We ran AM05+SOC on Hf3Pt2NiAl3 (P-62m) (+0.8% uniaxial strain along [0001]) and found that its density of states within about 0.2 eV of the Fermi level is 0.323 states/eV per atom. We ran PBEsol on FeRuSr2S6 (C2/m) and found that its density of states within about 0.2 eV of the Fermi level is 0.885 states/eV per atom, its spin polarisation near the Fermi level is -19.88 % and its largest spin moment on one atom is 2.429 μB. When Al3Cu3Rh (R3m) is calculated with HSE06, the density of states within about 0.2 eV of the Fermi level is 0.317 states/eV per atom. We ran WC on Ir5Rh3 (I-4m2) and found that its density of states within about 0.2 eV of the Fermi level is 1.034 states/eV per atom. We ran r²SCAN on PdIn3Bi3 (I4mm) (remark: doubtful) and found that its density of states within about 0.2 eV of the Fermi level is 0.447 states/eV per atom. We ran WC on eta-AuSn4 (Ccce) (remark: doubtful: the k-mesh, or the interpolation on it, may be too coarse) and found that its density of states within about 0.2 eV of the Fermi level is 0.444 states/eV per atom. When CoFe4Hf (F-43m) is calculated with PBEsol, the density of states within about 0.2 eV of the Fermi level is 1.334 states/eV per atom, the spin polarisation near the Fermi level is -42.78 %, the shear modulus (Hill average) is 89.77 GPa, the Young's modulus (Hill average) is 231.6 GPa, the elastic constant C11 is 281.4 GPa and the elastic constant C12 is 135.2 GPa. We ran HSE06 on V2Ru3Ir3 (R-3m) (+3.6% shear strain between [0001] and [11-20]) (remark: doubtful: the k-mesh, or the interpolation on it, may be too coarse) and found that its density of states within about 0.2 eV of the Fermi level is 0.617 states/eV per atom. We ran LDA on Zr3SeTe5 (P3m1) and found that its density of states within about 0.2 eV of the Fermi level is 0.319 states/eV per atom. When Ti3MoN4 (R-3m) (+2% biaxial strain in the (0001) plane) is calculated with LDA, the density of states within about 0.2 eV of the Fermi level is 0.492 states/eV per atom. When Ge4SiC5 (Cm) (+0.5% uniaxial strain along [010]) is calculated with WC (remark: doubtful), the density of states within about 0.2 eV of the Fermi level is 0.112 states/eV per atom. We ran optB88-vdW on SnPt4U (F-43m) and found that its density of states within about 0.2 eV of the Fermi level is 1.491 states/eV per atom, its spin polarisation near the Fermi level is 78.29 % and its largest spin moment on one atom is 2.089 μB. We ran PBEsol on Bi2NiSc (P4/nmm) and found that its density of states within about 0.2 eV of the Fermi level is 0.632 states/eV per atom. We ran MS2 on NiTi6S2 (P-62m) and found that its density of states within about 0.2 eV of the Fermi level is 0.510 states/eV per atom. We ran r²SCAN on Sn3NiEu (I4mm) and found that its density of states within about 0.2 eV of the Fermi level is 0.422 states/eV per atom, its spin polarisation near the Fermi level is 26.71 % and its largest spin moment on one atom is 6.519 μB. When TiAgSi2 (P4/nmm) is calculated with OFR2, the density of states within about 0.2 eV of the Fermi level is 0.469 states/eV per atom.